DFT results

With r2SCAN meta-GGA, we obtain for the asymmetric 48.2° grain boundary (5 -7 1)/(-1 -1 1) (Σ15) in CsCl-type RuAl a circumradius of the largest empty Delaunay sphere through the nuclei of 2.12 Å.